DFT results

Compound & Space group & Method & Result \\
\hline
Na2ScGaBr6 & R3 & r²SCAN+rVV10 & electrons per atom (filled shells, Sc 3d) 1.5; electrons per atom (filled shells, Ga 4s) 1.9; band centre from the valence band top (filled shells, Ga 4s) -2.86 eV; electrons per atom (filled shells, Ga 4p) 0.9; electrons per atom (filled shells, Br 4p) 5.5; band centre from the valence band top (filled shells, Br 4p) -2.22 eV \\
Ni3Mo2O8(SeO3) & P-1 & r²SCAN+U & electrons per atom (filled shells, O 2p) 4.9; band centre from the valence band top (filled shells, O 2p) -3.31 eV \\
Ti2V2O7 & P1 & r²SCAN+U & electrons per atom (filled shells, Ti 3d) 1.9; band centre from the valence band top (filled shells, Ti 3d) -5.59 eV; electrons per atom (filled shells, V 3d) 3.2; band centre from the valence band top (filled shells, V 3d) -2.64 eV; electrons per atom (filled shells, O 2p) 4.9; band centre from the valence band top (filled shells, O 2p) -4.99 eV \\
In2CrWO8 & Cmmm & r²SCAN+U & electrons per atom (filled shells, W 5d) 2.9; band centre from the valence band top (filled shells, W 5d) -4.85 eV; electrons per atom (filled shells, O 2p) 4.9; band centre from the valence band top (filled shells, O 2p) -2.95 eV \\
La2Pt6GaB & I4mm & r²SCAN & electrons per atom (filled shells, Ga 4s) 1.1; band centre from the Fermi level (filled shells, Ga 4s) -7.74 eV; electrons per atom (filled shells, Ga 4p) 2.3; band centre from the Fermi level (filled shells, Ga 4p) -3.74 eV; electrons per atom (filled shells, B 2p) 2.4; band centre from the Fermi level (filled shells, B 2p) -4.57 eV \\
BaMo6Te6 & P-6 & r²SCAN+rVV10 & electrons per atom (filled shells, Ba 5p) 6.0; band centre from the Fermi level (filled shells, Ba 5p) -14.45 eV; electrons per atom (filled shells, Mo 4d) 5.2; band centre from the Fermi level (filled shells, Mo 4d) -3.08 eV; electrons per atom (filled shells, Te 5s) 1.8; band centre from the Fermi level (filled shells, Te 5s) -11.96 eV \\
La2Au3Ga2 & Cmcm & r²SCAN & electrons per atom (filled shells, La 5d) 2.2; band centre from the Fermi level (filled shells, La 5d) -2.74 eV; electrons per atom (filled shells, La 4f) 0.2; band centre from the Fermi level (filled shells, La 4f) -2.26 eV; electrons per atom (filled shells, Au 5d) 9.5; band centre from the Fermi level (filled shells, Au 5d) -5.19 eV \\
Sc4ZrRu & P4/mmm & r²SCAN & electrons per atom (filled shells, Sc 3d) 1.8; band centre from the Fermi level (filled shells, Sc 3d) -1.34 eV; electrons per atom (filled shells, Zr 4d) 3.3; band centre from the Fermi level (filled shells, Zr 4d) -1.13 eV; electrons per atom (filled shells, Ru 4d) 7.5; band centre from the Fermi level (filled shells, Ru 4d) -2.27 eV \\
Sc12Co6In & Im-3 & r²SCAN & electrons per atom (filled shells, Sc 3d) 1.8; band centre from the Fermi level (filled shells, Sc 3d) -1.40 eV; electrons per atom (filled shells, Co 3d) 8.0; band centre from the Fermi level (filled shells, Co 3d) -1.89 eV; electrons per atom (filled shells, In 5s) 1.3; band centre from the Fermi level (filled shells, In 5s) -5.71 eV \\
La6Ge2N & P21/c & r²SCAN & electrons per atom (filled shells, Ge 4p) 3.0; band centre from the Fermi level (filled shells, Ge 4p) -1.69 eV; electrons per atom (filled shells, N 2p) 3.9; band centre from the Fermi level (filled shells, N 2p) -3.26 eV \\
Mo2CoRh5 & Amm2 & r²SCAN & electrons per atom (filled shells, Mo 4d) 5.1; band centre from the Fermi level (filled shells, Mo 4d) -3.32 eV; electrons per atom (filled shells, Co 3d) 7.6; band centre from the Fermi level (filled shells, Co 3d) -2.70 eV; electrons per atom (filled shells, Rh 4d) 8.2; band centre from the Fermi level (filled shells, Rh 4d) -3.40 eV \\
ErZn12 & I4/mmm & r²SCAN & electrons per atom (filled shells, Er 5d) 3.2; band centre from the Fermi level (filled shells, Er 5d) -2.27 eV; electrons per atom (filled shells, Zn 3d) 10; band centre from the Fermi level (filled shells, Zn 3d) -7.86 eV \\
Ca3YS4 & Pmmm & r²SCAN & electrons per atom (filled shells, Y 4d) 2.1; electrons per atom (filled shells, S 3p) 5.2; band centre from the Fermi level (filled shells, S 3p) -4.76 eV \\
ScZrFe2Si2C & Cm & r²SCAN & electrons per atom (filled shells, Sc 3d) 1.9; band centre from the Fermi level (filled shells, Sc 3d) -2.47 eV; electrons per atom (filled shells, Zr 4d) 3.1; band centre from the Fermi level (filled shells, Zr 4d) -2.82 eV; electrons per atom (filled shells, Fe 3d) 7.0; band centre from the Fermi level (filled shells, Fe 3d) -2.36 eV \\
LiPb2IO6 & C2/m & r²SCAN & electrons per atom (filled shells, O 2p) 5.0; band centre from the valence band top (filled shells, O 2p) -2.38 eV \\
La2Pt6Si & P-3m1 & r²SCAN & electrons per atom (filled shells, La 5d) 2.1; band centre from the Fermi level (filled shells, La 5d) -3.54 eV; electrons per atom (filled shells, La 4f) 0.2; band centre from the Fermi level (filled shells, La 4f) -2.65 eV; electrons per atom (filled shells, Pt 5d) 9.0; band centre from the Fermi level (filled shells, Pt 5d) -3.38 eV \\
Cs7Nb(SO4)6 & R-3 & r²SCAN & electrons per atom (filled shells, O 2p) 4.9; band centre from the valence band top (filled shells, O 2p) -2.59 eV \\
C13H15ClMoO3 & P-1 & r²SCAN+rVV10 & electrons per atom (filled shells, O 2p) 4.4; band centre from the valence band top (filled shells, O 2p) -6.44 eV; electrons per atom (filled shells, Cl 3p) 5.5; band centre from the valence band top (filled shells, Cl 3p) -1.99 eV \\
V3Al & P4/mmm & r²SCAN & electrons per atom (filled shells, V 3d) 4.0; band centre from the Fermi level (filled shells, V 3d) -1.88 eV; electrons per atom (filled shells, Al 3p) 2.6; band centre from the Fermi level (filled shells, Al 3p) -3.09 eV \\
C13H12Cl2N2OZn & P-1 & r²SCAN+rVV10 & electrons per atom (filled shells, N 2p) 3.6; band centre from the valence band top (filled shells, N 2p) -4.71 eV; electrons per atom (filled shells, H 1s) 0.7; band centre from the valence band top (filled shells, H 1s) -5.51 eV; electrons per atom (filled shells, Zn 3d) 10; band centre from the valence band top (filled shells, Zn 3d) -5.13 eV \\
Y4Ru3Ag & P4/mmm & r²SCAN & electrons per atom (filled shells, Y 4d) 2.1; band centre from the Fermi level (filled shells, Y 4d) -1.82 eV; electrons per atom (filled shells, Ru 4d) 7.5; band centre from the Fermi level (filled shells, Ru 4d) -1.49 eV; electrons per atom (filled shells, Ag 4d) 9.7; band centre from the Fermi level (filled shells, Ag 4d) -5.39 eV \\
C10H22Cl4N2Pt & P21/c & r²SCAN+rVV10 & electrons per atom (filled shells, N 2p) 3.6; band centre from the valence band top (filled shells, N 2p) -8.21 eV; electrons per atom (filled shells, H 1s) 0.7; band centre from the valence band top (filled shells, H 1s) -5.92 eV; electrons per atom (filled shells, Pt 5d) 8.6; band centre from the valence band top (filled shells, Pt 5d) -1.56 eV \\
HfPd12In3 & P4/mmm & r²SCAN & electrons per atom (filled shells, Hf 5d) 2.7; band centre from the Fermi level (filled shells, Hf 5d) -3.05 eV; electrons per atom (filled shells, Pd 4d) 9.3; band centre from the Fermi level (filled shells, Pd 4d) -2.58 eV; electrons per atom (filled shells, In 5s) 1.1; band centre from the Fermi level (filled shells, In 5s) -5.79 eV \\
EuY2Te4 & P2/m & r²SCAN+rVV10 & electrons per atom (filled shells, Eu 5d) 1.5; electrons per atom (filled shells, Eu 4f) 6.9; band centre from the Fermi level (filled shells, Eu 4f) -0.17 eV; electrons per atom (filled shells, Y 4d) 1.8; electrons per atom (filled shells, Te 5s) 1.7; band centre from the Fermi level (filled shells, Te 5s) -11.28 eV \\
Na6IrO6(O2) & P-1 & r²SCAN & electrons per atom (filled shells, Ir 5d) 5.8; band centre from the Fermi level (filled shells, Ir 5d) -5.72 eV; electrons per atom (filled shells, O 2p) 4.8; band centre from the Fermi level (filled shells, O 2p) -2.86 eV \\
AcZn3N3 & P63/m & r²SCAN & electrons per atom (filled shells, Zn 3d) 9.9; band centre from the valence band top (filled shells, Zn 3d) -6.64 eV; electrons per atom (filled shells, Ac 6d) 1.5; band centre from the valence band top (filled shells, Ac 6d) -3.53 eV; electrons per atom (filled shells, Ac 5f) 0.5; band centre from the valence band top (filled shells, Ac 5f) -2.79 eV \\
Zr4Co3In16 & P4/mmm & r²SCAN & electrons per atom (filled shells, Zr 4d) 3.2; band centre from the Fermi level (filled shells, Zr 4d) -2.29 eV; electrons per atom (filled shells, Co 3d) 8.1; band centre from the Fermi level (filled shells, Co 3d) -1.56 eV; electrons per atom (filled shells, In 5s) 1.0; band centre from the Fermi level (filled shells, In 5s) -6.32 eV \\
HgIn4As4Se & R3m & r²SCAN+rVV10 & electrons per atom (filled shells, Hg 5d) 9.9; band centre from the Fermi level (filled shells, Hg 5d) -6.79 eV; electrons per atom (filled shells, In 5s) 1.0; band centre from the Fermi level (filled shells, In 5s) -5.96 eV; electrons per atom (filled shells, In 5p) 1.7; electrons per atom (filled shells, As 4s) 1.5 \\
C3H6Cl9N7OP6 & P-1 & r²SCAN+rVV10 & electrons per atom (filled shells, O 2p) 4.7; band centre from the valence band top (filled shells, O 2p) -3.98 eV; electrons per atom (filled shells, N 2p) 4.3; band centre from the valence band top (filled shells, N 2p) -3.01 eV; electrons per atom (filled shells, Cl 3p) 5.2; band centre from the valence band top (filled shells, Cl 3p) -2.78 eV \\
Pu2Rh3Si & R-3m & r²SCAN & electrons per atom (filled shells, Pu 6d) 2.4; band centre from the Fermi level (filled shells, Pu 6d) -3.06 eV; electrons per atom (filled shells, Pu 5f) 5.3; band centre from the Fermi level (filled shells, Pu 5f) -1.28 eV; electrons per atom (filled shells, Rh 4d) 8.2; band centre from the Fermi level (filled shells, Rh 4d) -2.88 eV \\
FrLa(SeO4)2 & P-3 & r²SCAN & electrons per atom (filled shells, O 2p) 4.8; band centre from the valence band top (filled shells, O 2p) -1.76 eV \\
Ba3Sr7Ga4 & C2/m & r²SCAN & electrons per atom (filled shells, Ba 5p) 6.0; band centre from the Fermi level (filled shells, Ba 5p) -14.39 eV; electrons per atom (filled shells, Ga 4s) 1.7; band centre from the Fermi level (filled shells, Ga 4s) -5.40 eV; electrons per atom (filled shells, Ga 4p) 3.5; band centre from the Fermi level (filled shells, Ga 4p) -0.71 eV \\